Task: estimate the r²SCAN result for the (110) face of Ca₂CdN₂ (I4/mmm).
Answer: IP 3.62 eV

Q: What does r²SCAN give for the (010) face of CaO₆SrTi₂ (Pmc2₁)?
A: The IP is 6.15 eV.

Q: What does r²SCAN give for the (21-34) face of La₃O₆Y (R-3)?
A: The IP is 4.27 eV.

Q: What does r²SCAN give for the (100) face of MgO₃Sn₂ (Cmcm)?
A: The IP is 4.74 eV.